rutile IrO₂, (100) slab, t_film = 4.5 Å
functional: DFT (PBEsol)
surface energy σ: 2.1 J m-2

Nb2Mo3 [C2/m], (010) surface, 13.5 Å film
functional: PET-OMat-S (machine-learned potential)
surface energy σ: 2.6 J m-2

ZnMg₂S₃ [P3̄m1], (112̄0) slab, t_film = 5.4 Å
functional: PET-MAD-S 1.6 (machine-learned potential)
surface energy σ: 1.1 J m-2

CuMg₂ [Fddd], (010) slab, t_film = 6.7 Å
functional: r2SCAN meta-GGA
surface energy σ: 1.1 J m-2